Calculations on Lu on Hf's site in HfO2 [Pca21] (net spin 2 μB at charge +1 and 1 μB at charge 0) with HSE06 (remark: the same atoms are lower as another defect; such energies were too low in their lab check) yield a vertical emission energy if radiative (electron capture at charge +1) of 4.31 eV and a vertical photoionization energy (hole release from charge +1) of 1.77 eV.
With HSE06, we obtain for B_Si in β-silicon nitride (net spin 1 μB at charge 0 and 0 μB at charge -1) (remark: such energies were too low in their lab check) a vertical emission energy if radiative (electron capture at charge 0) of 4.00 eV and a vertical photoionization energy (hole release from charge 0) of 1.77 eV.
With DD-r2SCAN, we obtain for the P_Si-V_O associate in α-quartz silicon dioxide (net spin 0 μB at charge +1 and 1 μB at charge 0, in a metastable form at charge 0) (remark: such values missed their lab check) a vertical emission energy if radiative (electron capture at charge +1) of 0.74 eV, a vertical photoionization energy (electron release from charge 0) of 5.67 eV, a vertical emission energy if radiative (hole capture at charge 0) of 4.91 eV and a vertical photoionization energy (hole release from charge +1) of 9.84 eV.
Calculations on Osᵢ in diamond cubic silicon (net spin 1 μB at charge +1 and 2 μB at charge 0) with r²SCAN (remark: such energies were too low in their lab check) yield a vertical emission energy if radiative (electron capture at charge +1) of 0.62 eV, a vertical photoionization energy (electron release from charge 0) of 0.66 eV, a vertical emission energy if radiative (hole capture at charge 0) of 0.11 eV and a vertical photoionization energy (hole release from charge +1) of 0.15 eV.
With DD-r2SCAN, we obtain for Ge_N in hexagonal gallium(III) nitride (net spin 2 μB at charge +3 and 3 μB at charge +2) (remark: one charge is never the lowest (negative U); the same atoms are lower as another defect; the spin is unsure; such values missed their lab check) a vertical emission energy if radiative (electron capture at charge +3) of 0.82 eV and a vertical photoionization energy (hole release from charge +3) of 2.87 eV.